Simulation summary

Q: What does SCAN give for PtZnSi (F-43m) (on the lattice of PtCdSi)?
A: The density of states within about 0.2 eV of the Fermi level is 0.427 states/eV per atom and the mean Fermi velocity is 9.368 10⁵ m/s.

Q: What does AM05 give for W₂Mo₃ (R3̄m, No. 166) (at p = 5 GPa)?
A: The density of states within about 0.2 eV of the Fermi level is 0.769 states/eV per atom.

As measured, unstrained VPt3 (phase not stated) has an ordered moment of 1 μB (for V, 1.7 K, atomically ordered).
Q: What does GGA-PBEsol give for D022 VPt3 (I4/mmm) (-2% uniaxial strain along [110])?
A: The density of states within about 0.2 eV of the Fermi level is 0.898 states/eV per atom, the mean Fermi velocity is 3.245 10⁵ m/s, the spin polarisation near the Fermi level is 25.94 %, the largest spin moment on one atom is 0.533 μB, the energy relative to the unstrained cell is 7.318 meV/atom and the uniaxial stress, positive in tension is -8.388 GPa.

Q: What does GGA-PBE give for PtCoOSe (R3m, No. 160) (biaxially strained by -1.2% in the (101̄0) plane)?
A: The density of states within about 0.2 eV of the Fermi level is 0.432 states/eV per atom, the mean Fermi velocity is 3.229 10⁵ m/s and the mean in-plane stress, positive in tension is -3.626 GPa.